DFT results

## intermetallic Hf2ZnIn, (110) slab, about 8 Å thick, with Ga for the outermost In
PBEsol results
calculated Eg: 0.00 eV

## WPd12Sn3 (P4/mmm), neutral W-on-Pd antisite (site 1 of 5), 32-atom cell, from the pure elements
PBEsol results
energy of formation: 0.67 eV

## indium gallium sulfide (InGa2S4) (Pm, #6)
LDA results
density of states within about 0.4 eV of the Fermi energy: 0.172 states/eV per atom

## ZnSiO3 (Pnma)
SevenNet-0 (machine-learned potential) results
arithmetic mean of the Voigt and Reuss shear moduli: 119.9 GPa
Young's modulus (Voigt–Reuss–Hill average): 305.4 GPa
Poisson's ratio (Voigt–Reuss–Hill average): 0.274

## magnesium vanadium nitride (MgVN2) (R-3m, #166), (11-20) slab, 4.3 Å film
SCAN+rVV10 results
maximum spin magnetic moment on a single atom: 0.788 Bohr magnetons

## La2Mn2CGe2 (C2/m, #12), neutral antisite manganese on the germanium sublattice, 28-atom cell
r²SCAN results
density of states within about 0.4 eV of the Fermi energy: 0.687 states/eV per atom
spin polarization near the Fermi level: -12.21 %
net magnetic moment of the simulation cell (spin only): 27.92 Bohr magnetons
maximum spin magnetic moment on a single atom: 3.669 Bohr magnetons

## Sb8Te3 (R-3m, #166), niobium dopant on an antimony site (site 2 of 4), 4.17% Nb
LDA results
density of states within about 0.4 eV of the Fermi energy: 0.332 states/eV per atom

## intermetallic Zr2MoCu (Fm-3m, #225), neutral zirconium vacancy, 32-atom cell
r²SCAN+rVV10 results
density of states within about 0.4 eV of the Fermi energy: 0.710 states/eV per atom

## lithium calcium zirconium arsenide (Li2CaZrAs4) (P4mm, #99), neutral zirconium vacancy, 32-atom cell
optB88-vdW results
density of states within about 0.4 eV of the Fermi energy: 0.436 states/eV per atom

## Pd4Au4Bi, (100) film, about 9 Å thick (on the ordered crystal's own axes)
HSE06 results
E_vac − EF: 4.58 eV

## BaCaCuBiO5 (P4mm, #99), potassium dopant on a calcium site, 1 in 4
PBEsol results
density of states within about 0.4 eV of the Fermi energy: 0.203 states/eV per atom
spin polarization near the Fermi level: -2.85 %
maximum spin magnetic moment on a single atom: 0.041 Bohr magnetons

## intermetallic YAu2Al2 (I4/mmm, #139), neutral aluminum vacancy, 25-atom cell
SCAN+rVV10 results
density of states within about 0.4 eV of the Fermi energy: 0.473 states/eV per atom

## Ir7Rh (Fm-3m), Pt substituting for Ir (next to 10 Ir and 2 Rh), 1 in 28
PBEsol results
density of states within about 0.4 eV of the Fermi energy: 0.998 states/eV per atom

## 6H-BaRuO3 (P63/mmc, #194), arsenic dopant on an oxygen site (site 1 of 2), 1 in 18
r²SCAN+rVV10 results
density of states within about 0.4 eV of the Fermi energy: 0.631 states/eV per atom

## intermetallic Y4ZnGa3 (Imm2, #44), (010) slab, 4.3 Å film
HSE06 results
density of states within about 0.2 eV of the Fermi energy: 0.761 states/eV per atom

## ordered BeSe0.5Te0.5 (I-42d, #122)
r²SCAN results
E_f: -0.68 eV atom⁻¹

## lithium scandium rhodium antimonide (LiScRhSb) (F-43m, #216), neutral antisite rhodium on the lithium sublattice, 64-atom cell
HSE06 results
net magnetic moment of the simulation cell (spin only): 2 Bohr magnetons
maximum spin magnetic moment on a single atom: 0.935 Bohr magnetons

## iridium bismuth oxide (IrBiO4) (P21/c, #14), (001) slab, 3.7 Å film
vdW-DF-cx results
calculated Eg^dir: 0.634 eV

## intermetallic Co4Pt3Pd (P4/mmm, #123), iron dopant on a platinum site (site 2 of 2), 8.33% Fe
r²SCAN results
lattice parameter along the a axis: 2.668 Å
lattice parameter c: 14.85 Å
⟨d⟩ from the doped site to its 12 NNs: 2.588 Å
volumetric strain based on volume per atom: -0.693 %

## rubidium potassium sodium arsenide (RbK3Na2As2) (P3m1, #156)
PBEsol results
calculated Eg^dir: 0.181 eV

## hafnium tantalum niobium oxide (Hf9Ta2NbO3) (P-3m1, #164)
r²SCAN results
E_f: -1.13 eV atom⁻¹

## intermetallic VCo2Ga (Fm-3m, #225), iridium dopant on a cobalt site, 25% Ir
SCAN results
density of states within about 0.4 eV of the Fermi energy: 0.344 states/eV per atom
net magnetic moment of the simulation cell (spin only): 4 Bohr magnetons
maximum spin magnetic moment on a single atom: 1.502 Bohr magnetons

## LiAgCdGeSe3Te (P1, #1)
HSEsol results
calculated Eg: 1.33 eV

## tungsten telluride (WTe2) (P-6m2, #187), free-standing 2D crystal, 2 layers
r²SCAN results
valence band maximum below the vacuum level: 4.84 eV

## hafnium titanium indium carbide (Hf2TiInC) (P2/m, #10), cadmium dopant on an indium site, 1 in 6
HSE06 results
density of states within about 0.4 eV of the Fermi energy: 0.476 states/eV per atom

## GaAl3N2P2 (P3m1, #156), (11-20) slab, 8.7 Å film
PBEsol results
calculated Eg: 0.96 eV

## indium antimonide (InSb) (P3m1, #156), tellurium dopant on an antimony site, 1 in 18
PET-OMAD-S (machine-learned potential) results
ΔE_sub: -0.47 eV

## calcium lanthanum telluride (CaLa2Te3) (P-3m1, #164), neutral antisite lanthanum on the calcium sublattice, 24-atom cell, from the pure elements
PBEsol results
energy of formation: 0.13 eV

## lead cadmium selenide (PbCd3Se4) (Cm, #8)
PBEsol results
conduction-band effective mass: 0.28 m₀

## Ag2InGaGeO6 (C2, #5)
Hartree-Fock results
calculated Eg: 10.23 eV

## intermetallic RuRh2Co (R-3m, #166), (11-20) slab, 5.3 Å film
PBEsol results
density of states within about 0.2 eV of the Fermi energy: 1.535 states/eV per atom
spin polarization near the Fermi level: -19.13 %
maximum spin magnetic moment on a single atom: 1.891 Bohr magnetons

## ordered ScSe0.8S0.2 (I4/m, #87), neutral antisite scandium on the selenium sublattice, 30-atom cell, from the pure elements
r²SCAN results
energy of formation: 6.39 eV